{"formula": "single Au atom on suspended single-layer 1T-TiS2 with one V_S in the top face", "xc": "RPBE on r2SCAN+rVV10 geometries", "remark": "the same calculation in r2SCAN+rVV10 missed its lab check", "adsorption energy at the most stable site, relative to the isolated atom (positive = bound) [eV]": 2.17, "energy of the transition state for crossing the sheet, with the free atom as zero [eV]": 0.57, "energy at the global minimum site vs. adatom on the pristine sheet [eV]": -1.30, "ΔE_TS for passing through the sheet (ref. adatom on pristine sheet) [eV]": 1.44}
{"formula": "amorphous InGaZnO4", "case": "In atom (bonded to 5 O at 2.11 to 2.30 Å), pristine structure from quench run 7", "xc": "r2SCAN with semicore states", "remark": "such values missed their lab check, which had only other elements; a learned potential made the glass", "QCC C_Q for In-115 [MHz]": -147}
{"formula": "polar orthorhombic (Pca21) HfO2 with Dy on 18.8% of the cation sites and compensating vacancies on 4.69% of the O sites", "case": "stress-free, one quasi-random Hf26Dy6O61 cell", "xc": "HSE06", "remark": "not checked against measurements; the polar phase is strongly distorted", "Hill bulk modulus, B_H [GPa]": 203, "modulus of rigidity (Hill average) [GPa]": 90}
{"formula": "rocksalt GaN co-doped with 4.17% Be on the cation sublattice and 4.17% O on the anion sublattice", "case": "zero stress, one Ga46Be2N46O2 special quasirandom structure (SQS)", "xc": "r2SCAN+rVV10", "average effective coordination number of O": 5.0, "mean bond length around O [Å]": 2.106}
{"formula": "one Sb atom on free-standing graphene with a four-atom hole (one C and its three neighbours)", "xc": "rev-vdW-DF2 on r2SCAN+rVV10 geometries", "remark": "not checked against measurements; leaving the opening costs more", "trans-sheet penetration energy barrier measured from the as-landed position [eV]": 2.05}
{"formula": "Si44N62H26 supercell representing amorphous SiN:H with 20 at% H", "case": "reaction Si-H + H2 → Si-H + H2 of one molecule with one Si-H bond, one typical site, r(Si–H) = 1.45 Å, CN of attacked Si = 1 H + 3 N, CN of leaving H = 1 Si", "xc": "transition-state theory on r2SCAN+rVV10", "remark": "not checked against measurements; the glass is a bond-switching model; a higher saddle may lie on the way; no tunnelling or back reaction", "log10(A/s⁻¹) at 900 °C (ZPE term included in A)": 12.3}
{"formula": "bond scission step MoONCl2* → MoOCl2* + N* on the Mo/N-terminated (001) facet of β-Mo2N", "xc": "rev-vdW-DF2", "remark": "this method puts whole depositions too far uphill", "ΔE_rxn (species adsorbed separately) [eV]": 0.23}
{"formula": "monoclinic HfO2", "sg": "P21/c", "case": "Ta on Hf's site, net spin 1 μB at charge 0 and 2 μB at charge -1", "xc": "DD-r2SCAN", "(0/−1) charge transition level above the VBM [eV]": 5.59, "(0/−1) charge transition level below the CBM [eV]": 0.99}
{"formula": "MoCl2Br2 + Br⁻ channel of DEA to gaseous MoCl2Br3", "xc": "ωB97M-V//ωB97X-D3(BJ)", "remark": "not checked against measurements", "E_th (thermochemical, 0 K) [eV]": -2.26}
{"formula": "bilayer of MoSSe (Se-Mo-S from the bottom) on MoSe2 in AbA AbA stacking", "case": "site order bottom to top, uppercase = anion, coherently strained layers", "xc": "r2SCAN+rVV10", "remark": "not checked against measurements", "E − E(AbA BcB) [meV per unit cell]": 67.50, "interlayer spacing d (between the facing atomic planes) [Å]": 3.874, "ΔV (top vacuum − bottom vacuum) [mV]": -724.8}
{"formula": "elementary step (CH3)3CNH2* + * → (CH3)3CNH* + H* on Mo(110)", "xc": "harmonic transition-state theory on r2SCAN+rVV10//rev-vdW-DF2", "remark": "the same calculation in rev-vdW-DF2 missed its lab check on barriers", "log10 k_f(200 °C) in s⁻¹": 7.2, "log10 k_f(300 °C) in s⁻¹": 8.2, "log10 k_f(400 °C) in s⁻¹": 8.9, "base-10 logarithm of the per-site reverse rate constant in s⁻¹ at 300 °C and unit coverages": -0.9, "log10 of the reactive sticking coefficient at 300 °C": 0.0}
{"formula": "one Mg atom on a free-standing h-BN sheet, one layer thick, with a 21.8° grain boundary built from 5-7 dislocation cores with B-B bonds", "xc": "HSE06+rVV10 on r2SCAN+rVV10 geometries", "remark": "the same calculation in r2SCAN+rVV10 missed its lab check", "adsorption energy at the most stable site, relative to the isolated atom (positive = bound) [eV]": 0.23, "energy of the transition state for crossing the sheet, with the free atom as zero [eV]": 4.63, "energy at the global minimum site vs. adatom on the pristine sheet [eV]": -0.07, "ΔE_TS for passing through the sheet (ref. adatom on pristine sheet) [eV]": 4.80}
{"formula": "tetragonal P42/nmc phase of ZrO2 with Y (6.25% of cation sites) and Si (3.12% of cation sites), charge-balanced by vacancies on 1.56% of the O sublattice", "case": "zero stress, one Zr29Y2SiO63 special quasirandom structure (SQS)", "xc": "r²SCAN", "remark": "the same calculation in r2SCAN+rVV10 missed its lab check", "mean static dielectric constant at fixed strain": 39.7, "ε_min^S (static, smallest principal value)": 22.0, "middle principal static relative permittivity at fixed strain": 44.0, "highest principal static k value at fixed strain": 53.1}
{"formula": "germanium (Ge)", "sg": "Fd-3m", "case": "interstitial nickel at an extrinsic stacking fault (ESF) on the (111) plane, in the q = 0 charge state", "xc": "r2SCAN (VASP)", "remark": "not checked against measurements", "E_seg at the lowest-energy site in or beside the fault (negative means bound) [eV]": -0.160}
{"formula": "dissociation of gaseous IrF(CO)2⁻ into IrF(CO)⁻ and CO", "xc": "ωB97M-V//ωB97X-D3(BJ)", "remark": "not checked against measurements", "dissociation energy at 0 K [eV]": 1.08}
{"formula": "reaction Ni(PF3)4* → Ni(PF3)3* + PF3* on Al/Ni-terminated NiAl(110) precovered with 4.9 Al(CH3) per nm²", "case": "simulation cell of 1.64 nm² in the surface plane", "xc": "RPBE//rev-vdW-DF2", "remark": "only an estimate, as no saddle converged", "reverse E_a relative to isolated adsorbed products [eV]": 0.82}
{"formula": "alpha-quartz SiO2", "sg": "P3221", "case": "interstitial C, charge 0, C1 symmetry, local vibrational mode: the highest of 2, mainly a stretch of O-C", "xc": "RPBE at r2SCAN's lattice", "remark": "its lab check passed, but had no case like this", "harmonic wavenumber [cm-1]": 1622}
{"formula": "halite-type GaN with antimony replacing 8.33% of the host cations", "case": "zero stress, one Ga44Sb4N48 special quasirandom structure (SQS)", "xc": "PBEsol", "remark": "the same calculation in r2SCAN+rVV10 missed its lab check; a structure has almost no gap, so the k-mesh may be too coarse", "energy difference from the wurtzite phase, E − E_wurtzite [meV per formula unit]": 752.0}
{"formula": "Ga2O3(010) (β phase, bare surface)", "case": "reaction Ga* + CH3OH(g) → Ga(OCH3)* + H* (on O) at a top Ga atom (originally bonded to 3 O), lateral cell area of 1.37 nm²", "xc": "rev-vdW-DF2//r2SCAN+rVV10", "remark": "not checked against measurements; the surface is metastable, as it has a lower form", "ΔE of ligand uptake [eV]": -2.54}
{"formula": "halite-type AlN with lanthanum replacing 8.33% of the host cations", "case": "zero stress, one Al44La4N48 special quasirandom structure (SQS)", "xc": "r2SCAN+rVV10", "remark": "this method missed its lab check", "energy difference from the wurtzite phase, E − E_wurtzite [meV per formula unit]": 487.9}
{"formula": "Cl-adsorbed Pt(110) (θ = 13.8 Cl/nm², initially adsorbate-free surface)", "case": "lateral cell area of 0.87 nm²", "xc": "r2SCAN+rVV10", "remark": "a rebuilt layer, which a real surface needn't reach; from a provisional projection; its electronic state is in doubt; r2SCAN+rVV10's magnetism here may be an artefact", "average ICOHP of the Cl-Pt bonds for added Cl coordinated to 2 Pt [eV]": -2.34, "avg. Cl-Pt bond order from ICOBI, added Cl on 2 Pt": 0.35}
{"formula": "amorphous SiO2 on amorphous InGaZnO4 (model 2)", "case": "model's only O atom bonded to one Ga, one In and one Si in the amorphous SiO2 in a stack", "xc": "PBEsol on HSE06 geometries", "remark": "atoms' shifts narrowly missed their lab check; one small model of the interface; includes this model's interface dipole", "initial-state O 1s BE shift vs. the mean BE inside a-InGaZnO4 [eV]": -0.20}
{"formula": "In-Zn-O in the amorphous phase (In:Zn at. ratio 1:5)", "case": "O atom (of a hydroxyl; neighbours Zn at 1.98 Å (which has 4 O), Zn at 2.00 Å (4 O), Zn at 2.13 Å (4 O); H at 0.968 Å; 0.97 Å from the defect) at interstitial H (charge +1; as a hydroxyl; nearest metals Zn at 2.5 Å, Zn at 2.5 Å, Zn at 2.6 Å, Zn at 2.7 Å and Zn at 2.8 Å)", "xc": "HSE06 on r2SCAN geometries", "remark": "such values missed their lab check; a learned potential made the glass; includes a lasting rearrangement of the glass", "¹⁷O quadrupole coupling C_Q (eQV_zz/h) [MHz]": -6.94, "quadrupolar asymmetry": 0.09}
{"formula": "sinoite (disilicon dinitride oxide)", "case": "Zn_Si, charge +1, spin 3/2, about C1 symmetry, nucleus: O with 1 Si at 1.58 Å and 1 Zn at 1.81 Å, 2.97 Å from the atom with the most spin", "xc": "HSE06", "remark": "not fully relaxed", "principal component of A(¹⁷O) with the smallest absolute value [MHz]": -0.95, "principal component of A(¹⁷O) with the second-largest magnitude [MHz]": -1.85, "¹⁷O HFC principal value A_ii (greatest in magnitude) [MHz]": -10.3, "core-polarization contribution to the ¹⁷O isotropic hyperfine coupling constant [MHz]": 2.67}